Crystal & Symmetry & System & Functional & Result \\
\hline
Ti$_{3}$AuIn$_{2}$ & P4/mmm, tetragonal & - & DFT-r2SCAN & formation energy -0.31 eV per atom \\
C$_{4}$H$_{4}$Br$_{2}$ & P$\bar{1}$, triclinic & using the C$_{4}$H$_{4}$I$_{2}$ cell parameters & G0W0+BSE & binding energy of the lowest direct exciton 1.221 eV; energy of the lowest bright exciton 4.822 eV; refractive index at 589 nm with excitons 1.709 \\